Calculated properties

## gahnite (ZnAl₂O₄), -1% equibiaxial strain in (110)
MS-PBEl results
ΔE vs. the undeformed cell: 2.768 meV/atom
mean in-plane normal stress in the tension-positive convention: -4.184 GPa

## BiSeO (I4/mmm), +2% [001] uniaxial strain
PBEsol+D3 results
ΔE vs. the undeformed cell: 2.580 meV/atom
σ_uniaxial (tensile > 0): 2.024 GPa

## Hf₂WPd (P4/mmm), +1.5% [110] uniaxial strain
PET-OMat-S (machine-learned potential) results
ΔE vs. the undeformed cell: 2.001 meV/atom
σ_uniaxial (tensile > 0): 2.379 GPa

## L12 NbIr₃, (001) biaxial strain, ε_∥ = +2.25%, ε_⊥ = 0
SevenNet-l3i5 (machine-learned potential) results
ΔE vs. the undeformed cell: 29.87 meV/atom
mean in-plane normal stress in the tension-positive convention: 13.18 GPa